First-principles data

CoPd3Ag5Sn3 (P3m1) | PBEsol (remark: doubtful: the cell and its end members may not have kept one structure) | energy of mixing from Co4Ag5Sn3 and Pd4Ag5Sn3 in the P3m1 structure 19.96 meV/atom
Co2Pd2Ag5Sn3 (P3m1) | PBE (remark: doubtful: it includes the strain energy of another functional's geometry) | energy of mixing from Co4Ag5Sn3 and Pd4Ag5Sn3 in the P3m1 structure 2.188 meV/atom